DFT results

RPBE predicts that Ar at the Cu/β-Si₃N₄ coincidence phase boundary, (111) plane of Cu against (0001) plane of β-Si₃N₄ (one solute atom per 0.50 nm², matched at 9:1 surface cells, rotated by 0°, Si3N4 strained by -0.3% and -0.3%) (remark: not checked against measurements; an idealized interface, with no sites tried inside the Si3N4) has a segregation energy at the preferred site with respect to the substitutional position in bulk Cu (negative = exothermic) of -2.11 eV.
r²SCAN predicts that interstitial Au in the core of the full 60° dislocation of silicon (Fd-3m) (Burgers vector 1/2⟨110⟩, line along ⟨110⟩, glide plane (111), core structure: glide set, with a 5/7 ring and its core atoms paired along the line, one defect per 15.4 Å of line) has a dNN(Au) at the dislocation core, q = +1 of 2.37 Å, a Loewdin partial charge of the gold atom at the dislocation core, for overall defect charge +1 of 0.58 e, a lowest-energy site to core center distance (q = +1) of 1.9 Å and a Voronoi excess volume, before segregation, of its most favourable core site at charge +1 of 3.6 %.
r2SCAN+rVV10 on rescaled r2SCAN geometries predicts that the Cl interstitial (Clᵢ) in titanium disilicide (Cmcm) (most stable site, Cl next to 4 Si and 3 Ti, host Si displaced off the lattice sites, Cl taken from HCl with release of H2) (remark: not checked against measurements) has an energy of solution ΔE_sol (ZPE not included) of 6.84 eV and an impurity solution energy after r2SCAN zero-point correction of 6.86 eV.
r2SCAN+rVV10//rev-vdW-DF2 predicts that the reaction NbH3Cp2* → NbH2Cp2* + H* on Si-terminated NbSi2(10-12) precovered with 4.9 I per nm² (2.05 nm² cell) (remark: the same calculation in rev-vdW-DF2 missed its lab check on clean surfaces' barriers; the surface itself rearranges) has a forward activation barrier from the adsorbed reactant of 0.79 eV.
optB88-vdW on rev-vdW-DF2 geometries predicts that an ordered monolayer of the sulfonic acid C8H18O3S (R-SO3H → RSO3* + ½ H2, R = octyl) on bare Ta(110) surface (3.72 molecules per nm², 2 per cell) (remark: this kind of calculation missed its lab check; such changes were mostly too negative; noisy by about 0.05 eV; its size may be too small, as electrons may leak into the layer) has a ΔWF upon coating of -3.25 eV.
RPBE//rev-vdW-DF2 gives chd adsorbed on Ir(111) precovered with 3.1 acac per nm² (1.61 nm² cell, acac: acetylacetonate, chd: 1,3-cyclohexadiene) (remark: the same calculation in rev-vdW-DF2 missed its lab check on clean surfaces; the layer has a lower arrangement that the search missed; the search may have missed a lower arrangement of the layer; the clean surface's cell may differ in width; it binds differently on the clean surface) a change in adsorbate binding energy from the clean surface (positive = weakened, negative = strengthened) of 1.18 eV.
HSE gives the Sn–vacancy pair (V_Ge–Sn_Ge) in diamond-cubic germanium (in its lowest form at each charge) a formation energy relative to the unstrained crystal at -1.5% hydrostatic volume strain, charge -1, Fermi energy at the valence band edge of -113 meV, a formation energy relative to the unstrained crystal at +1.5% hydrostatic volume strain, charge -1, Fermi energy at the valence band edge of 99 meV, an E_f(ε) − E_f(0) for charge state q = -1 with EF at the VBM, biaxial strain ε = -2% in the (001) plane, most favorable orientation of -410 meV, an E_f(ε) − E_f(0) for charge state q = -1 with EF at the VBM, biaxial strain ε = +2% in the (001) plane, most favorable orientation of -84 meV, a formation energy at -1% strain under [110] uniaxial stress relative to the unstrained crystal, charge state -1, energetically most favourable orientation, Fermi level at the valence band maximum of -192 meV and a formation energy at +1% strain under [110] uniaxial stress relative to the unstrained crystal, charge state -1, energetically most favourable orientation, Fermi level at the valence band maximum of -92 meV.
LAK on r2SCAN geometries predicts that an In atom (bonded to 5 O; 2.61 Å from the defect) at an O vacancy holding two H (charge 0; as two H on metals; the missing O was bonded to 2 Ga; nearest metals Ga at 1.7 Å, Ga at 1.9 Å, Ga at 2.6 Å, In at 3.4 Å and In at 3.5 Å) in amorphous indium gallium oxide with an atomic In:Ga ratio of 1:2 (remark: such values missed their lab check, which had only other elements; a learned potential made the glass; includes a lasting rearrangement of the glass) has a ¹¹⁵In nuclear quadrupole coupling constant (C_Q) of 194 MHz.
LAK on r2SCAN geometries predicts that an O atom (bonded to 2 In and 1 Zn at 1.92 to 2.14 Å) in non-crystalline In–Ga–Zn oxide with [In]:[Ga]:[Zn] = 2:1:2 (defect-free, quenched sample 6) (remark: such values missed their lab check; a learned potential made the glass) has a nuclear quadrupole coupling constant C_Q of ¹⁷O of 4.19 MHz.
r²SCAN predicts that O-vacancy-assisted migration of O-site C in wurtzite beryllia (P6₃mc) (path: the lowest for long-range travel within one plane, charge -2) (remark: a rival form or path lies close; not checked against measurements) has a lowest eigenvalue of the saddle-point elastic dipole tensor relative to the orientation-averaged ground state (positive for lattice expansion) of 0.1 eV, a ΔP2 (ΔP1 ≤ ΔP2 ≤ ΔP3), principal values of the saddle-point elastic dipole minus the orientation-averaged ground-state dipole, positive = expansive of 9.1 eV and a highest principal value of the activation elastic dipole tensor (saddle point minus orientation-averaged ground state, positive for expansion) of 17.0 eV.
r2SCAN-D4/SMD//B3LYP-D4 predicts that the aqueous cleavage of the Ti-O bond of TiF3-OTi(OH)3 (a cluster model of TiO2) by H3PO4 (3 further explicit waters, etchant at 1 mol/L, a path on which the metal first binds the new group) (remark: this method missed its lab check; the change with temperature is unreliable; the metal has fewer neighbors than in many solids, so may react far more easily than its film; the metal may hold too few waters; ωB97M-V's barriers on metals are below measured ones; forms with a further bridge, which can be much lower, were left out) has a log10(k_Eyring/s⁻¹) per bond at 80 °C with 1 mol/L etchant of 6.0 and a log10(k_Eyring/s⁻¹) per bond at 160 °C with 1 mol/L etchant of 7.1.
transition-state theory on rev-vdW-DF2//r2SCAN+rVV10 gives the reaction O-SiMe2(NMe2)* + H2O → O-SiMe2(OH)* + HNMe2 (co-reactant's ligand exchange; following O-H* + SiMe2(NMe2)2 → O-SiMe2(NMe2)* + HNMe2; the grafted Si is bonded to one O of the surface) on amorphous InGaZnO₄ with a surface OH density of 6.9 nm⁻² (1.16 nm² cell) (remark: r2SCAN+rVV10 missed its lab check on barriers; a higher saddle may lie on the way; one patch of a glass that a learned potential made) a decimal log of the rate constant in s⁻¹ for passing the barrier from an intermediate at 300 °C of 4.1 and a decimal log of the rate constant in s⁻¹ for passing the barrier from an intermediate at 400 °C of 5.3.
HSE06 on r2SCAN geometries predicts that an ordered alloy with Sn substituting for 1 of 8 Ga atoms in gallium(III) arsenide (F-43m) (neutral Ga7SnAs8 cell of symmetry F-43m, in tension along [111], other stresses relaxed) (remark: on a coarse k-mesh that may miss the band edges) has a bandgap between the highest occupied and lowest unoccupied states at the maximum of the r2SCAN stress–strain curve (zero if the guest species contributes free carriers) of 0.00 eV.
PBE0-D3(BJ)/SMD//B3LYP-D4 predicts that the aqueous oxidation of the Si-Si bond of SiH-Si at a corner of a ten-atom cage cut from silicon and capped with H, as on a (111) face (a cluster model of silicon) by peracetic acid with HF (3 further explicit waters, etchant at 1 mol/L, its parts already together, an alternative to the lowest path found, one-step oxidation) (remark: this method missed its lab check) has a Gibbs free energy barrier at 25 °C (largest rise from the reactants or any preceding minimum) of 107.6 kJ mol⁻¹.
HSE06 on r2SCAN geometries predicts that an O atom (bonded to 4 In; 3.84 Å from the defect) at interstitial H (charge +1; as a hydroxyl; nearest metals In at 2.6 Å, In at 2.6 Å, In at 2.6 Å, In at 2.8 Å and In at 3.2 Å) in amorphous In-Ga oxide (In:Ga = 3:1) (remark: such values missed their lab check; a learned potential made the glass; includes a lasting rearrangement of the glass; the sign means little, as η is near 1) has a nuclear quadrupole coupling constant C_Q of ¹⁷O of 3.52 MHz.
HSE06 on r2SCAN geometries predicts that a Zn atom (bonded to 4 O; 3.43 Å from the defect) at an O vacancy holding one H (charge -1; as H on metal; the missing O was bonded to 1 In, 1 Ga and 1 Zn; nearest metals Zn at 1.5 Å, Ga at 1.8 Å, In at 2.0 Å, Ga at 2.7 Å and Zn at 3.5 Å) in amorphous In-Ga-Zn oxide (In:Ga:Zn = 2:1:1) (remark: such values missed their lab check; a learned potential made the glass; the structure isn't a minimum in HSE06; it may ionize in a larger cell; metals trap two of the electrons, and in HSE06 such forms are almost never as stable as charge +1) has a ⁶⁷Zn quadrupole coupling C_Q (eQV_zz/h) of -22.7 MHz.
r2SCAN molecular dynamics gives the recoil ejection of Mo from the surface of clean Mo(110) surface after addition of 1.2 F/nm² (kick along the outward normal to the Mo atom, which has 10 Mo-Mo and 1 Mo-F bonds to the surface and lies 1.48 Å below the highest atom, 0.84 nm² cell at 0 K, one trajectory after a recoil of 8.21 eV) a potential energy change at 14.31 fs of 1.06 eV, a potential energy change at 26.78 fs of 2.15 eV, a potential energy change at 43.57 fs of 3.21 eV, a potential energy change at 62.48 fs of 4.54 eV, a potential energy change at 82.1 fs of 5.30 eV and a potential energy change at 108.25 fs of 6.37 eV.
r2SCAN ΔSCF on r2SCAN+rVV10 geometries predicts that an F atom (bonded to Al of the surface) of reacted WF6 (split into F5W (on Al and O) and F (on Al)) on bare amorphous Al2O3 (coverage 0.90 per nm²) (remark: not checked against measurements; one small patch, and a learned potential made the glass; other products may be lower) has a F 1s binding energy shift relative to F bonded to W in gas-phase WF₆ of -2.85 eV, a F 1s binding-energy shift excluding final-state relaxation, relative to F bound to W in gaseous WF₆ of -2.47 eV and a core-hole screening part of the F 1s CLS relative to F bonded to W in an isolated WF₆ molecule of -0.38 eV.
PBEsol on HSE06 geometries gives a Hg-for-Ge substitution (Hg_Ge) in rutile germanium oxide (P4₂/mnm) (charge -1, spin 1/2, about D2h symmetry, nucleus: Ge with 6 O at 1.85 to 1.90 Å, 3.45 Å from the atom with the most spin, mean of 4 alike) (remark: the isotropic part lacks core polarization) an a_iso(⁷³Ge) of -0.08 MHz and an anisotropic ⁷³Ge hyperfine coupling constant b (A∥ = a + 2b) of -0.17 MHz.
r2SCAN+rVV10 gives the reaction Al-O + HCl → Al-Cl + H-O of one molecule with one Al-O bond in Al₃O₃N glass (at one 1.95 Å bond picked for a low transition state, with the attacked Al bonded to 4 O and 1 N, and the leaving O to 3 Al at angles of 109° and 138° to the bond) (remark: a learned potential made the glass; the molecule falls apart with no barrier) a computed Eg(Γ) of the product cell of 3.91 eV.
transition-state theory on rev-vdW-DF2//r2SCAN+rVV10 gives the reaction O-AlMe(OiPr)* + N2O → O-Al(OMe)(OiPr)* + N2 (oxidant's insertion; following O-H* + AlMe2(OiPr) → O-AlMe(OiPr)* + CH4; the grafted Al is bonded to one O and one OH of the surface) on α-cristobalite SiO2(101) with 4.9 single silanols per nm² (1.63 nm² cell) (remark: not checked against measurements) a common logarithm of the rate coefficient in s⁻¹ for reaction from the adsorbed state at T = 300 °C of -1.7 and a common logarithm of the rate coefficient in s⁻¹ for reaction from the adsorbed state at T = 400 °C of 0.4.
r2SCAN on HSE06 geometries gives a Cd-for-Ga substitution (Cd_Ga) in beta-gallia (C2/m) (charge 0, spin 1/2, on the Ga site with 6 O at a mean 2.00 Å, about C1 symmetry, nucleus: O with 2 Ga at 1.81 to 1.90 Å and 1 Cd at 2.17 Å, 3.42 Å from the atom with the most spin) (remark: in a test radical the isotropic part was over 25% off the all-electron value) a ¹⁷O hyperfine coupling (Axx + Ayy + Azz)/3 of -7.93 MHz and an axial component of the ¹⁷O hyperfine tensor, (A∥ − A_iso)/2 of -11.8 MHz.
HISS gives a P-on-In antisite (P_In) in zincblende indium(III) phosphide (net spin 1 μB at charge +1 and 0 μB at charge 0, in a metastable form at charge 0) (remark: such values missed their lab check) an Eem for electron capture at q = +1 (vertical, if radiative) of 0.16 eV, an E_opt (vertical), electron photoionization to the conduction band from charge 0 of 0.66 eV, a vertical transition energy for radiative hole capture, initial charge state 0 of 1.07 eV and an E_abs for hole photoemission to the valence band from q = +1 (vertical) of 1.57 eV.
r2SCAN+rVV10 gives the clean RuAl(110) surface with an adsorbed Mn_6 cluster (lowest form found, unreacted with the surface) (remark: this method missed its lab check; a larger cell may hold a lower, longer shape; the program warned about an electronic state; the slab's magnetism may be an artefact) a dissociation energy into adsorbed 4-atom and 2-atom clusters of 0.41 eV.
r2SCAN on r2SCAN+rVV10 geometries gives a Zn atom (bonded to 3 O of the surface) of the adsorbed product of the step ZnEt* → Zn* + Et* (earlier: ZnEt2 dissociates at its bond to Et) on bare, unpassivated (-111) surface of the monoclinic polymorph of ZrO₂ (coverage 0.75 per nm²) (remark: the product may have lower forms) a ground-state Bader charge of Zn of 1.21 e.
r²SCAN predicts that a Zn atom (bonded to 4 O; 2.05 Å from the defect) at an O vacancy (charge +2; the missing O was bonded to 2 Ga and 1 Zn; nearest metals Ga at 1.9 Å, Ga at 2.0 Å, Zn at 2.0 Å, Zn at 3.2 Å and Ga at 3.3 Å) in amorphous gallium zinc oxide with an atomic Ga:Zn ratio of 2:1 (remark: not checked against measurements; a learned potential made the glass; includes a lasting rearrangement of the glass; without the cell's charged background, about 0.2 eV higher per unit of positive charge; with the core hole its sign may differ) has a Zn 1s XPS binding energy shift (initial-state approximation) referenced to the mean of all Zn sites in the defect-free film of -0.09 eV and a Zn 1s binding energy shift without final-state effects, relative to the same atom in the absence of the defect of 0.30 eV.
transition-state theory with Eckart tunneling on PW6B95-D3(BJ)//ωB97X-D3(BJ) predicts that the gas-phase oxidative addition of H₂S to Rh(Me-amd)(CO) to give RhH(Me-amd)(SH)(CO) (Me-amd: N,N'-dimethylacetamidinate) (remark: the same calculation in ωB97M-V missed its lab check on rates; in ωB97M-V at 300 °C it's limited by collisions, so only an upper bound; overstated, as the saddle lies below the reactants; may be far slower at low pressure) has a log10 of the high-pressure-limit rate constant (cm³ molecule⁻¹ s⁻¹) at 100 °C of -9.4, a log10 of the high-pressure-limit rate constant (cm³ molecule⁻¹ s⁻¹) at 200 °C of -9.3, a log10 of the high-pressure-limit rate constant (cm³ molecule⁻¹ s⁻¹) at 300 °C of -9.3 and a log10 of the high-pressure-limit rate constant (cm³ molecule⁻¹ s⁻¹) at 400 °C of -9.3.
HSE06 ΔSCF on r2SCAN+rVV10 geometries gives a C atom (bonded to 3 H and Si, and to Si of the surface) of intact adsorbed SiMe4 on adsorbate-free β-Si₃N₄(0001) (coverage 0.67 per nm²) (remark: not checked against measurements; the surface is metastable, as it has a lower form; at best metastable, as a reacted form is lower) a core-level C 1s binding-energy shift (relative to C bonded to 3 H and Si in gaseous SiMe4) of 0.61 eV.
DD-PBE0 on HSE06 geometries gives Al on B's site next to N on B's site in h-BN (P63/mmc) (at the measured lattice, charge +1, spin 1/2, about C1 symmetry, nucleus: N with 1 N at 1.40 Å and 2 B at 1.47 to 1.52 Å, 1.4 Å from the atom with the most spin) a ¹⁴N isotropic hyperfine coupling constant of 0.51 MHz, a nitrogen-14 anisotropic hyperfine parameter (A∥ − a)/2 of 5.55 MHz, a quadrupolar coupling constant CQ for nitrogen-14 of 5.69 MHz and a ∫(ρ↑ − ρ↓) dV over the atom's Voronoi cell of 0.086 electrons.
r2SCAN+rVV10 predicts that a C atom (bonded to 3 H and Pt; C-Pt 2.03 Å) of intact adsorbed Pt(MeCp)Me3 on structurally distorted (100)-oriented cubic TaN with a bare surface (coverage 0.65 per nm²) (remark: the thin slab distorts; the surface is metastable, as it has a lower form; partly dissociated, with a bond stretched by over 18%) has an internuclear distance of the carbon-hydrogen bond of 1.10 Å and a height z (z = 0 at the top heavy atom of the adsorbate-free surface) of 2.0 Å.
rev-vdW-DF2//r2SCAN+rVV10 gives the removal of one surface atom as NF3(g) on F adsorbed on clean HfN(100), coverage 14.7 nm⁻² (0.81 nm² cell) (remark: not checked against measurements; a rebuilt layer, which a real surface needn't reach; an upper bound; r2SCAN+rVV10's magnetism here may be an artefact) an energy of removal at the most favourable site found, using surface ligands where any are needed of 13.25 eV.
r²SCAN gives a W–Sr defect pair (W_Hf–Sr_Hf) in monoclinic hafnium dioxide (charge 0, atom: W with 7 O at 1.83 to 2.25 Å, part of the defect) a ground-state Bader charge of W of 3.02 e.